{"formula": "WPtNi₂", "sg": "I4̄m2", "case": "neutral nickel on the platinum site, 36 atoms per supercell", "xc": "PBEsol", "density of states within about 0.4 eV of the Fermi level [states/eV per atom]": 0.669}
{"formula": "La₂BiO₂", "sg": "I4/mmm", "case": "cadmium substituting for bismuth, 1-in-5 replacement", "xc": "BEEF-vdW", "density of states within about 0.4 eV of the Fermi level [states/eV per atom]": 0.233}
{"formula": "Ti₂NAs", "sg": "P6₃/mmc", "xc": "HSE12s", "density of states within about 0.4 eV of the Fermi level [states/eV per atom]": 0.271}
{"formula": "La₄SbTe₇", "sg": "P4̄m2", "case": "phosphorus substituting for tellurium (site 2 of 5), 1-in-14 replacement", "xc": "PBEsol", "density of states within about 0.4 eV of the Fermi level [states/eV per atom]": 0.220}
{"formula": "Nb₉Mo₇", "sg": "Pm3̄m", "case": "hafnium substituting for molybdenum (site 2 of 3), 1-in-14 replacement", "xc": "HSE12", "density of states within about 0.4 eV of the Fermi level [states/eV per atom]": 0.677}
{"formula": "VNi₆In", "sg": "P4/mmm", "case": "neutral indium on the nickel site (next to 8 Ni and 4 V), 32 atoms per supercell", "xc": "PBEsol", "density of states within about 0.4 eV of the Fermi level [states/eV per atom]": 0.798}
{"formula": "MnCr2TeO8", "sg": "Cmmm", "xc": "BLYP", "remark": "not the ground state", "density of states within about 0.4 eV of the Fermi level [states/eV per atom]": 0.321, "spin polarisation near the Fermi level [%]": 34.10, "largest spin moment on one atom [μB]": 2.552}
{"formula": "FePt9Ga2", "sg": "P4/mmm", "xc": "r²SCAN+rVV10", "remark": "not the ground state", "density of states within about 0.4 eV of the Fermi level [states/eV per atom]": 0.594, "spin polarisation near the Fermi level [%]": 5.61, "largest spin moment on one atom [μB]": 3.650}